Calculated properties

Q: What does GGA-PBE give for CaCSe3 in R-3c (remark: doubtful: it includes the strain energy of another functional's geometry)?
A: The enthalpy of formation is -0.34 eV per atom.

Q: What does PET-OMat-S (machine-learned potential) give for ZrPt3 in P6_3/mmc?
A: The enthalpy of formation is -1.05 eV per atom.

Q: What does MACE-MPA-0 (machine-learned potential) give for WMo3N4 in P-6m2?
A: The enthalpy of formation is -0.37 eV per atom.

Q: What does r2SCAN meta-GGA give for Ba2BeN2 in I4/mmm (remark: doubtful)?
A: The enthalpy of formation is -0.91 eV per atom.

Task: estimate the GGA-PBEsol result for B2NP in P-4m2.
Answer: enthalpy of formation -0.38 eV per atom

Task: estimate the PET-MAD-S 1.6 (machine-learned potential) result for Ti2NbTaN4 in Cmmm.
Answer: enthalpy of formation -1.55 eV per atom

Q: What does GGA-PBEsol give for NbZr2CN2 in I4mm?
A: The enthalpy of formation is -1.41 eV per atom.

Task: estimate the r2SCAN meta-GGA result for LiAlGe in P4/nmm.
Answer: enthalpy of formation -0.28 eV per atom

Task: estimate the PET-MAD-S 1.6 (machine-learned potential) result for perovskite Sc3AlN.
Answer: enthalpy of formation -1.23 eV per atom

Q: What does r2SCAN meta-GGA give for anatase TiO2?
A: The enthalpy of formation is -3.37 eV per atom.
Measurements on it find a formation enthalpy of -941.4 kJ/mol (anatase, 298 K).

Q: What does PET-OMAD-S (machine-learned potential) give for YAgSb2 in P4/nmm?
A: The enthalpy of formation is -0.68 eV per atom.

Task: estimate the GGA-PBEsol result for La4PSe3 in Pm-3m.
Answer: enthalpy of formation -1.95 eV per atom

Q: What does PBE+D3(BJ) give for CaSi2Ge2 in P-3m1?
A: The enthalpy of formation is -0.15 eV per atom.

Q: What does GGA-PBEsol give for AgCu2Sb in P-6m2?
A: The enthalpy of formation is 0.19 eV per atom.

Q: What does PET-OMAD-S (machine-learned potential) give for CsRb3Br4 in Pm-3m?
A: The enthalpy of formation is -1.85 eV per atom.

Q: What does optB88-vdW give for LaAgAl2 in P4/nmm?
A: The enthalpy of formation is -0.23 eV per atom.